| Formula | Case | Theory | Remark | Shortest bond from adsorbate N to surface Ru [Å] |
|---|---|---|---|---|
| SiH(NMe2)3 adsorbed on bare Ru(0001) | coverage 0.99 per nm², intact | rev-vdW-DF2 | at best metastable, as a reacted form is lower in r2SCAN+rVV10 | 2.25 |
| nitrogen adatom on the clean RuO$_{2}$ (110) surface | coverage of 0.85 nm⁻² | RPBE | the slab's magnetism is unchecked; at best metastable, as a reacted form is lower in r2SCAN+rVV10 | 1.61 |
| NH$_{2}$ on clean RuAl(110) | molecular adsorbate, areal density 1.00 nm⁻² | RPBE | - | 2.12 |